compound & space group & system & functional & work function φ [eV] \\
\hline
IrRhAl2 & P4/mmm & (1 1 0) face, 10.5 Å thick & DFT-r2SCAN & 5.05 \\
Ti2Mo3 & C2/m & (100) surface, 19.0 Å film & DFT-PBEsol & 3.50 \\
AgCuIn4 & I422 & (1 0 0) face, 6.8 Å thick & DFT-r2SCAN & 4.25 \\
FeAl & Pm-3m & (110) surface, 10.1 Å film & DFT (LDA) & 4.80 \\